Calculated properties

FeSiN2 (#33) was studied in r²SCAN, where its D_calc equals 4.49 g/cm3, its formation energy ΔEcp relative to the most competing phases equals 72 meV/atom and its E_coh equals 5.45 eV per atom.

copper(II) sulfide (#216) was studied in r²SCAN, where its D_calc equals 4.61 g/cm3, its E_coh equals 3.70 eV per atom and its DOS(EF) equals 0.82 per eV per atom. In the lab, CuS (P63/mmc) shows a cohesive energy of 670.2 kJ/mol (standard enthalpy of atomisation at 298 K). In the lab, CuS (hexagonal, P63/mmc) shows a density of 4.76 g/cm³ (298 K).

Within r2SCAN+U, MnPd2O6 (#6) is found to have a D_calc of 6.14 g/cm3 and a formation energy ΔEcp relative to the most competing phases of 27 meV/atom.

Cs2Mg4Cd13 (#160) was studied in r²SCAN, where its D_calc equals 6.22 g/cm3, its formation energy ΔEcp relative to the most competing phases equals 44 meV/atom, its E_coh equals 1.22 eV per atom and its DOS(EF) equals 0.39 per eV per atom.

vanadyl hydroxide (#15) was studied in r2SCAN+rVV10, where its D_calc equals 3.36 g/cm3, its formation energy ΔEcp relative to the most competing phases equals 2 meV/atom and its E_coh equals 4.90 eV per atom. Experimentally, VO(OH)2 (C2/c) has a density of 3.24 g/cm³ (duttonite, calculated from X-ray cell).

Lu2OCl (P-3m1) was studied in r2SCAN+rVV10, where its D_calc equals 8.90 g/cm3, its formation energy ΔEcp relative to the most competing phases equals 233 meV/atom, its E_coh equals 5.69 eV per atom and its DOS(EF) equals 0.25 per eV per atom.

Pd2Si (I4/mmm) (no spin) was studied in r²SCAN, where its D_calc equals 8.71 g/cm3, its E_coh equals 4.91 eV per atom and its DOS(EF) equals 0.36 per eV per atom. In experiments on Pd2Si (Fe2P type, P-62m), the density is 9.589 g/cm³ (X-ray density).

Within r²SCAN, KTaWO6 (#146) is found to have a D_calc of 5.65 g/cm3, a formation energy ΔEcp relative to the most competing phases of 69 meV/atom and an E_coh of 6.38 eV per atom.

Cr4CN2Cl2 (P-3m1) was studied in r2SCAN+rVV10, where its D_calc equals 4.91 g/cm3, its formation energy ΔEcp relative to the most competing phases equals 89 meV/atom and its E_coh equals 4.69 eV per atom.

Within r2SCAN+rVV10, trigonal magnesium arsenide is found to have a D_calc of 3.52 g/cm3 and an E_coh of 3.07 eV per atom. Measurements on Mg3As2 (phase not stated) find a density of 3.15 g/cm³ (298 K).

lanthanum chromite (#167) was studied in r2SCAN+U, where its D_calc equals 6.75 g/cm3 and its formation energy ΔEcp relative to the most competing phases equals -125 meV/atom. As measured, LaCrO3 (perovskite, Pnma) has a density of 6.74 g/cm³.

zinc-blende MnSe (F-43m) was studied in r2SCAN+rVV10, where its D_calc equals 4.53 g/cm3, its formation energy ΔEcp relative to the most competing phases equals 24 meV/atom and its E_coh equals 3.99 eV per atom. Experimentally, MnSe (Fm-3m) has a cohesive energy of 680 kJ/mol, or 3.52 eV per atom (heats of formation). Experimentally, MnSe (cubic, Fm-3m) has a density of 5.45 g/cm³ (298 K).

Ni4Zn3B2 (#12) was studied in r²SCAN, where its D_calc equals 8.00 g/cm3, its formation energy ΔEcp relative to the most competing phases equals 45 meV/atom, its E_coh equals 4.16 eV per atom and its DOS(EF) equals 0.34 per eV per atom.

tin (#122) (nonmagnetic calculation) was studied in r²SCAN, where its D_calc equals 6.21 g/cm3 and its E_coh equals 3.11 eV per atom. When Sn (I41/amd) is measured, the cohesive energy is 3.12 eV per atom (sublimation energy). When Sn (white tin (β, body-centred tetragonal), I41/amd) is measured, the density is 7.3 g/cm³.

Within GGA-PBE, KFeS2 (I-4m2) is found to have a D_calc of 2.92 g/cm3, a formation energy ΔEcp relative to the most competing phases of 115 meV/atom and an E_coh of 3.72 eV per atom. Measurements on KFeS2 (C2/c) find a density of 2.563 g/cm³.

Mn3TiTe4 (#164) was studied in r²SCAN, where its D_calc equals 6.14 g/cm3 and its E_coh equals 3.53 eV per atom.